Simulation summary

Ga9Pt2Y3 in Immm, structure optimized with r2SCAN, axes chosen so that c > b > a
functional: DFT-r2SCAN
mean Fermi velocity vF: 6.80 ×10⁵ m/s

BaIn2Rh in Cmcm, r2SCAN-relaxed structure, a < c < b
functional: LAK
mean Fermi velocity vF: 6.22 ×10⁵ m/s

CaPbPd in Pnma, r²SCAN geometry, b < a < c setting
functional: r2SCAN + spin-orbit coupling
mean Fermi velocity vF: 5.00 ×10⁵ m/s

A15 Zr3Au in Pm-3n, r2SCAN structure
functional: r2SCAN + spin-orbit coupling
mean Fermi velocity vF: 3.76 ×10⁵ m/s

Pd2As in P-62m, r2SCAN structure
functional: DFT-HSE06
mean Fermi velocity vF: 5.93 ×10⁵ m/s

CdLi2Pb in F-43m, structure optimized with r2SCAN
functional: DFT-PBEsol
remark: the lattice has imaginary phonons at 295 K in one or more functionals
mean Fermi velocity vF: 9.05 ×10⁵ m/s

Ge2Rh2Y in I4/mmm, structure optimized with r2SCAN
functional: LAK
mean Fermi velocity vF: 5.96 ×10⁵ m/s

α-Bi2Rh, r²SCAN geometry, b < a < c setting
functional: DFT-r2SCAN
mean Fermi velocity vF: 5.36 ×10⁵ m/s

NbRh in P4/mmm, r2SCAN structure
functional: DFT-r2SCAN
remark: the lattice has imaginary phonons at 295 K in one or more functionals
mean Fermi velocity vF: 7.01 ×10⁵ m/s

Ca2MgPt2 in Immm, structure optimized with r2SCAN, axes chosen so that c > b > a
functional: DFT-r2SCAN
mean Fermi velocity vF: 7.54 ×10⁵ m/s

Au2InY2 in P4/mbm, structure optimized with r2SCAN
functional: DFT-r2SCAN
mean Fermi velocity vF: 5.19 ×10⁵ m/s

IrY3 in Pnma, r2SCAN-relaxed structure, c < a < b
functional: DFT-HSE06
mean Fermi velocity vF: 2.39 ×10⁵ m/s

BaGe3Mg4 in P4/mmm, structure optimized with r2SCAN
functional: r2SCAN + spin-orbit coupling
remark: its Fermi surface is small, so slight doping could change this greatly
mean Fermi velocity vF: 3.99 ×10⁵ m/s

HfReSi in P-62m, structure optimized with r2SCAN
functional: DFT-r2SCAN
mean Fermi velocity vF: 4.13 ×10⁵ m/s

Ge3PtSr in I4mm, structure optimized with r2SCAN
functional: r2SCAN + spin-orbit coupling
mean Fermi velocity vF: 7.89 ×10⁵ m/s

HfVSi in P4/nmm, r2SCAN structure
functional: LAK
mean Fermi velocity vF: 5.19 ×10⁵ m/s

AlPb3Zr5 in P63/mcm, structure optimized with r2SCAN
functional: DFT-PBEsol
mean Fermi velocity vF: 3.20 ×10⁵ m/s

AsNiTa in Pnma, r²SCAN geometry, b < a < c setting
functional: r2SCAN + spin-orbit coupling
mean Fermi velocity vF: 4.03 ×10⁵ m/s

B4Rh5 in P63/mmc, structure optimized with r2SCAN
functional: LAK
mean Fermi velocity vF: 4.50 ×10⁵ m/s

BaCuSb in P63/mmc, structure optimized with r2SCAN
functional: DFT-r2SCAN
remark: without dispersion, so weakly bound layers or chains may lie too far apart; its Fermi surface is small, so slight doping could change this greatly; it has a gap, or nearly one, in some functional, so may be no metal
mean Fermi velocity vF: 3.41 ×10⁵ m/s

Bi2CuZr6 in P-62m, structure optimized with r2SCAN
functional: r2SCAN + spin-orbit coupling
mean Fermi velocity vF: 2.99 ×10⁵ m/s

La4C2Cl5 in Immm, r2SCAN structure, axes a < b < c
functional: DFT-r2SCAN
remark: without dispersion, so weakly bound layers or chains may lie too far apart
mean Fermi velocity vF: 4.34 ×10⁵ m/s

AlAuSc in P-62c, structure optimized with r2SCAN
functional: DFT-r2SCAN
mean Fermi velocity vF: 4.39 ×10⁵ m/s

Ca2InN in Cmcm, r2SCAN-relaxed structure, a < c < b
functional: r2SCAN + spin-orbit coupling
mean Fermi velocity vF: 5.11 ×10⁵ m/s

Li2PdIn in F-43m, r2SCAN structure
functional: r2SCAN + spin-orbit coupling
mean Fermi velocity vF: 9.87 ×10⁵ m/s

La3HfSb5 in P63/mcm, r2SCAN structure
functional: DFT-r2SCAN
remark: without dispersion, so weakly bound layers or chains may lie too far apart
mean Fermi velocity vF: 7.45 ×10⁵ m/s

GaLi2Rh in F-43m, structure optimized with r2SCAN
functional: DFT-HSE06
mean Fermi velocity vF: 9.94 ×10⁵ m/s

LaPtIn in P-62m, r2SCAN structure
functional: DFT-HSE06
mean Fermi velocity vF: 4.70 ×10⁵ m/s

Nb3Rh in Pm-3n, structure optimized with r2SCAN
functional: DFT-PBEsol
mean Fermi velocity vF: 3.85 ×10⁵ m/s

Pd2Si3Y3 in Cmcm, structure optimized with r2SCAN, axes chosen so that c > b > a
functional: r2SCAN + spin-orbit coupling
mean Fermi velocity vF: 4.37 ×10⁵ m/s

TaNi2 in I4/mmm, r2SCAN structure
functional: DFT-PBEsol
remark: the lattice has imaginary phonons at 295 K in one or more functionals
mean Fermi velocity vF: 4.71 ×10⁵ m/s

Cu4Si4Zr3 in Immm, structure optimized with r2SCAN, axes chosen so that c > b > a
functional: DFT-HSE06
mean Fermi velocity vF: 5.33 ×10⁵ m/s